When unstrained TiO2 (anatase, I41/amd) is measured, the electron mass is 1 m_e (smallest effective mass, slightly oxygen-deficient).
Task: estimate the LDA result for titania in Fm-3m (fixed ZrO2 cell).
Answer: electron effective mass 0.84 mₑ

Task: estimate the LAK result for Sc2GaN3 in P-3m1 (+2.4% biaxial strain in the (0001) plane).
Answer: electron effective mass 0.47 mₑ

Task: estimate the revPBE result for NaBaTiBiO6 in F-43m (under 12 GPa pressure).
Answer: electron effective mass 0.35 mₑ

Task: estimate the PBEsol result for CdMgZn2Se4 in P-42m (+2.4% biaxial strain in the (110) plane).
Answer: electron effective mass 0.09 mₑ

Q: What does r²SCAN give for In2Ga3AlP6 in P3m1?
A: The electron effective mass is 0.14 mₑ.

Task: estimate the PBE result for HfGeSi2O8 in P3m1 (under 4.5 GPa pressure).
Answer: electron effective mass 0.63 mₑ

Q: What does r²SCAN give for iron disulphide in Pnnm (fixed FeSe2 cell) (remark: doubtful)?
A: The electron effective mass is 1.75 mₑ.

Q: What does mBJ give for HfZr2GeO8 in Pmm2?
A: The electron effective mass is 0.49 mₑ.

Task: estimate the PBEsol result for CsPbBr2I in Amm2.
Answer: electron effective mass 0.26 mₑ

Q: What does PBEsol give for zinc silicon nitride in P3m1?
A: The electron effective mass is 0.23 mₑ.

Task: estimate the revPBE+D3(BJ) result for In4Se3S in P3m1.
Answer: electron effective mass 0.09 mₑ

Task: estimate the r²SCAN result for yttrium(III) chloride in P6_3/m (uniaxial strain ∥ [0001]: -2.4%).
Answer: electron effective mass 1.33 mₑ